{"formula": "reaction Ru(CH2CHCHCH2)(PhEt)* → Ru(CH2CHCHCH2)* + PhEt* on Ru(0001) precovered with 0.6 PhEt per nm²", "case": "1.59 nm² cell, PhEt: ethylbenzene", "xc": "harmonic transition-state theory on rev-vdW-DF2", "remark": "this method missed its lab check on clean surfaces' barriers; a bond is so stretched that an adsorbate may be little more than its pieces; may be too fast, as any rise to the separated fragments isn't counted", "log10 of the forward rate constant in s⁻¹ (200 °C)": 13.0, "log10 of the forward rate constant in s⁻¹ (300 °C)": 13.1, "log10 of the forward rate constant in s⁻¹ (400 °C)": 13.1}
{"formula": "the reaction N2H4* → 2 NH2* on Ir(211) precovered with 1.6 hfac per nm²", "case": "1.82 nm² cell, hfac: hexafluoroacetylacetonate", "xc": "harmonic transition-state theory on optB88-vdW//rev-vdW-DF2", "remark": "the same calculation in rev-vdW-DF2 missed its lab check on clean surfaces' barriers", "log10 of the forward rate constant in s⁻¹ (200 °C)": 11.7, "log10 of the forward rate constant in s⁻¹ (300 °C)": 12.0, "log10 of the forward rate constant in s⁻¹ (400 °C)": 12.2, "log10 of the backward rate constant in s⁻¹ (300 °C, per site at unit coverages)": -5.9}